{"compound": "gas-phase dissociative electron attachment e⁻ + Co(CO)(NO)(CNMe) → Co(CO)(NO)⁻ + CNMe", "system": "CNMe: methyl isocyanide", "method": "PBE0-D3(BJ)//ωB97X-D3(BJ)", "remark": "not checked against measurements", "reaction threshold energy from thermochemistry at 0 K [eV]": 0.11}
{"compound": "bare W(110)", "system": "reaction MoCl5 → MoCl5* (between the inhibitors) at a full inhibitor layer of ethanol (bound by EtOH → C2H5O* + ½ H2; 6.7 per nm²), 1.48 nm² cell, gas at 10 Pa", "method": "transition-state theory on optB88-vdW//r2SCAN+rVV10", "remark": "not checked against measurements; each molecule is taken to wait as the bound ion; from a constrained structure, not a true saddle; the adsorbed precursor is ionized, so this holds only at about one per cell; the inhibitors move aside, over an unknown barrier; the product can fall back, so it assumes a further step that takes 1 s; the top may be a constrained point on the way into the layer; with estimated vibrations", "common logarithm of the net per-site reaction rate in s⁻¹ at 250 °C, competition from other reactions ignored": -8.6, "common logarithm of the net per-site reaction rate in s⁻¹ at 400 °C, competition from other reactions ignored": -7.1, "common logarithm of the net per-site reaction rate in s⁻¹ at 550 °C, competition from other reactions ignored": -7.9}
{"compound": "an extra La atom in organosilicate glass (SiCOH) with CH2 as a quarter of its bridges", "system": "charge +3, Fermi level at mid-gap, mean over cells' lowest sites", "method": "PBEsol on r2SCAN geometries", "remark": "not checked against measurements; the glass is a bond-switching model", "dissolution energy relative to bulk La [eV]": 2.09, "solution energy with a gas-phase La atom as reference [eV]": -2.65}
{"compound": "aluminum and niobium co-doped HfO2, antipolar orthorhombic phase (Pbca), at 6.25% and 6.25% of cation sites, respectively", "system": "relaxed lattice parameters and positions (zero stress), one Hf28Al2Nb2O64 SQS, no configurational averaging", "method": "HSE06 on r2SCAN+rVV10 geometries", "remark": "not checked against measurements", "energy relative to the polar orthorhombic Pca2_1 phase [meV per formula unit]": 10.6}
{"compound": "surface reaction MoO2(NH2)(ads) → MoO2(NH)(ads) + H(ads) on the Mo/N-terminated (001) plane of β-Mo2N", "method": "RPBE//rev-vdW-DF2", "remark": "this method puts whole depositions too far uphill", "energy of reaction with all species adsorbed separately [eV]": 0.21}
{"compound": "bare TiN(100) slab", "system": "bis(ethylbenzene)molybdenum adsorbed on a full inhibitor layer of acetylacetone (enol) (bound by Hacac → C5H7O2* + ½ H2; 3.4 per nm²), less one molecule per cell,, surface cell area 1.78 nm²", "method": "rev-vdW-DF2//r2SCAN+rVV10", "remark": "not checked against measurements; its electronic state is in doubt", "E_ads of the molecule (negative = bound) [eV]": -0.62}
{"compound": "bare (110) face of molybdenum", "system": "reaction [C4H9O3P]H* + Hf(NMe2)4 → [C4H9O3P]Hf(NMe2)3* + HNMe2 (Hf(NMe2)4 = tetrakis(dimethylamido)hafnium) at a full inhibitor layer of butylphosphonic acid (bound by BuPO3H2 → PC4H10O3* + ½ H2; 5.9 per nm²), surface cell area 1.54 nm²", "method": "rev-vdW-DF2//r2SCAN+rVV10", "remark": "not checked against measurements; from a constrained structure, not a true saddle", "transition-state energy referenced to the reactants at infinite separation [eV]": 5.40, "Ea from the adsorbed state [eV]": 5.88}
{"compound": "amorphous In-Ga-Zn oxide (In:Ga:Zn = 10:1:1)", "system": "O atom (bonded to 3 In and 1 Zn; 3.19 Å from the defect) at an O vacancy (charge 0; the missing O was bonded to 3 In; nearest metals In at 2.0 Å, In at 2.1 Å, In at 2.3 Å, In at 2.9 Å and Zn at 3.2 Å)", "method": "DFT-r2SCAN", "remark": "not checked against measurements; a learned potential made the glass; it may ionize in a larger cell; with the core hole its sign may differ", "O 1s XPS binding energy shift (initial-state approximation) referenced to the mean of all O sites in the defect-free film [eV]": 0.31, "O 1s BE shift (initial state only, same atom, defective minus pristine) [eV]": 0.05}
{"compound": "Ga-Zn-O in the amorphous phase (Ga:Zn at. ratio 1:2)", "system": "O atom (of a hydroxyl; neighbours Ga at 1.92 Å (which has 4 O), Zn at 2.08 Å (4 O), Zn at 2.22 Å (5 O); H at 0.970 Å; 0.97 Å from the defect) at interstitial H (charge +1; as a hydroxyl; nearest metals Ga at 2.4 Å, Zn at 2.5 Å, Zn at 2.6 Å, Ga at 2.8 Å and Zn at 3.1 Å)", "method": "HSE06 ΔSCF on r2SCAN geometries", "remark": "a learned potential made the glass; without the cell's charged background, about 0.2 eV higher per unit of positive charge", "ΔEB(O 1s) with respect to the pristine-film O average [eV]": 2.43}
{"compound": "interstitial-type H defect near the boundary of non-crystalline HfO2 on non-crystalline InGa3Zn2O8", "system": "1.4 Å from interface 1 in a-InGa3Zn2O8, bonded to 1 O for q = +1 and to 1 In + 1 Zn for q = -1", "method": "DFT-HSE06", "remark": "one site in one model; one charge is only metastable; the glass itself may hold the carrier; includes a wider rearrangement of the stack; this method missed its lab check; includes rebonding", "offset ΔQ of the potential energy minima in the configuration coordinate diagram, +1/-1 [amu^½ Å]": 14.7}
{"compound": "(010) surface of fluorinated β-Ga2O3, 11.6 F atoms/nm²", "system": "ligand transfer F* + BBr3 → Br* + BFBr2, which hands Br to a top Ga atom (originally bonded to 3 F and 2 O), 1.37 nm² supercell", "method": "r2SCAN+rVV10", "remark": "not checked against measurements; the surface is metastable, as it has a lower form", "E_ads of the reactant prior to reaction (more negative = stronger binding) [eV]": -1.80, "reaction energy ΔE = E(separated products) − E(separated reactants), lowest-energy surface structure found [eV]": -1.28}
{"compound": "amorphous In-Ga-Zn oxide (In:Ga:Zn = 2:2:1)", "system": "Zn atom (bonded to 4 O; to 5 O without the defect; 3.96 Å from the defect) at interstitial H (charge -1; as a hydroxyl; nearest metals Ga at 2.3 Å, In at 2.6 Å, In at 2.7 Å, Ga at 2.7 Å and In at 2.9 Å)", "method": "HSE06 on r2SCAN geometries", "remark": "such values missed their lab check; a learned potential made the glass; the structure isn't a minimum in HSE06; metals trap two of the electrons, and in HSE06 such forms are almost never as stable as charge +1", "⁶⁷Zn C_Q [MHz]": 23.6}
{"compound": "silicon (100) surface (2×1) whose dimers each carry one hydrogen atom and one OH group, with all the groups on the same side of the row", "system": "intact adsorbed SiMe3(NMe2), surface concentration Γ = 0.85 nm⁻²", "method": "r2SCAN on r2SCAN+rVV10 geometries", "adsorption-induced vacuum level shift ΔE_vac (relative to the surface without adsorbate) [eV]": -0.50}
{"compound": "the gas-phase dissociation TaClBr⁻ → TaCl⁻ + Br", "method": "ωB97M-V//ωB97X-D3(BJ)", "remark": "not checked against measurements; includes a large, rough spin-orbit shift; a ground state's spin is unsure", "D(0 K) [eV]": 4.76}
{"compound": "H2SO4-mediated Ti–O bond scission in the TiO2 model cluster Ti(OH)3-OTi(OH)3 in water", "system": "3 additional explicit water molecules, 1 M preassociated etchant, incoming ligand binds to the metal first", "method": "r2SCAN-D4/SMD//B3LYP-D4", "remark": "this method missed its lab check; a lower path may exist; the metal has fewer neighbors than in many solids, so may react far more easily than its film; the metal may hold too few waters; ωB97M-V's barriers on metals are below measured ones; forms with a further bridge, which can be much lower, were left out", "ΔG‡(25 °C, largest rise from reactants or any earlier minimum) [kJ mol⁻¹]": 41.7, "lg(k/s⁻¹) per bond from Eyring theory at 25 °C and c(preassociated etchant) = 1 mol/L": 5.5}
{"compound": "gaseous Au(N2)", "system": "name: (dinitrogen)gold", "method": "ωB97M-V//ωB97X-D3(BJ)", "remark": "not checked against measurements", "vertical ionization energy [eV]": 8.77, "first adiabatic ionization energy (cation relaxes to a rearranged structure) [eV]": 7.92}
{"compound": "dissociative ionization of gaseous As(NH2)3 to As(NH2)2⁺ + NH2 + 2e⁻ by electron impact", "method": "B2GP-PLYP-D3(BJ)//ωB97X-D3(BJ)", "remark": "not checked against measurements", "reaction threshold energy from thermochemistry at 0 K [eV]": 9.27}
{"compound": "PF2 adsorbate on Co(0001)", "method": "rev-vdW-DF2", "d_min(P–Co), adsorbate P to surface Co [Å]": 2.11, "F-P bond length of the adsorbed species [Å]": 1.61}
{"compound": "CoCl2(10-14)", "system": "reaction Co* + 2 Cl* + NMe3(g) → Co vacancy + CoCl2(NMe3)(g) at a top Co atom (originally bonded to 5 Cl), 1.49 nm² cell", "method": "r2SCAN+rVV10", "remark": "not checked against measurements", "overall reaction energy per atom removed [eV]": 1.41}
{"compound": "gas-phase bond fission of AsOBr3 yielding AsBr3 + O", "method": "CCSD(T)//ωB97X-D3(BJ)", "remark": "not checked against measurements", "bond cleavage energy at 0 K [eV]": 3.15}
{"compound": "organosilicate glass (SiCOH) with two methyl groups to three Si (modelled as Si27C18O45H54)", "system": "reaction Si-CH3 + NH3 → Si-NH2 + CH4 of one molecule with one Si-CH3 bond, at one 1.84 Å bond picked as typical, with the attacked Si bonded to 3 O and 1 C, and the leaving C to 3 H and 1 Si at angles of 109°, 111° and 113° to the bond, in the product", "method": "r2SCAN+rVV10", "remark": "the glass is a bond-switching model", "net charge on the attacked Si by Bader partitioning [e]": 3.23, "partial charge (Bader) on the molecule's N [e]": -1.62}
{"compound": "amorphous indium gallium zinc oxide with an atomic ratio of In:Ga:Zn = 4:1:1", "system": "In atom (bonded to 5 O at 2.02 to 2.25 Å), quenched sample no. 2, free of defects", "method": "DFT-r2SCAN", "remark": "such values missed their lab check, which had only other elements; a learned potential made the glass", "¹¹⁵In quadrupole coupling C_Q (eQV_zz/h) [MHz]": -200, "quadrupolar asymmetry parameter ηQ": 0.06}
{"compound": "gaseous Al(O2CH)2", "system": "name: bis(formato)aluminium", "method": "ωB97M-V//ωB97X-D3(BJ)", "Al 3s character of the orbital vacated on vertical ionization [%]": 42, "Al 3p character of the orbital vacated on vertical ionization [%]": 33, "O 2p character of the orbital vacated on vertical ionization [%]": 13, "proportion of the orbital losing an electron on vertical ionization that is not described by the free atoms' occupied shells [%]": 6, "r_rms (ionized orbital, vertical ionization) [Å]": 1.7}
{"compound": "gas-phase formation of WO(HCOO)Cl3 and HCl from WOCl4 and HCOOH by protonolysis", "method": "transition-state theory with Eckart tunneling on PBE0-D3(BJ)//ωB97X-D3(BJ)", "remark": "the same calculation in ωB97M-V missed its lab check on rates; overstated, as the saddle lies below the reactants", "log10 of the bimolecular rate constant in cm³/(molecule·s) at 100 °C (high-pressure limit)": -13.9, "log10 of the bimolecular rate constant in cm³/(molecule·s) at 200 °C (high-pressure limit)": -13.9, "log10 of the bimolecular rate constant in cm³/(molecule·s) at 300 °C (high-pressure limit)": -13.8, "log10 of the bimolecular rate constant in cm³/(molecule·s) at 400 °C (high-pressure limit)": -13.8}